First-principles data

F$_{6}$InK$_{2}$Na (I4/m, No. 87) by r²SCAN (remark: without LO-TO splitting) → highest phonon wavenumber at q = 0 (without LO–TO splitting) 514 cm⁻¹
Al$_{2}$B$_{5}$N$_{6}$P (R3m, No. 160), under biaxial strain of +3% in the (0001) plane, other dimensions fixed by PET-OMat-S (machine-learned potential) (remark: without LO-TO splitting) → highest phonon wavenumber at q = 0 (without LO–TO splitting) 1146 cm⁻¹
AlInS2 (R-3m) by MACE-MPA-0 (machine-learned potential) (remark: without LO-TO splitting) → highest phonon wavenumber at q = 0 (without LO–TO splitting) 360 cm⁻¹
θ-Al$_{2}$Cu (I4/mcm, No. 140) by EAM (force field) (remark: without LO-TO splitting) → highest phonon wavenumber at q = 0 (without LO–TO splitting) 302 cm⁻¹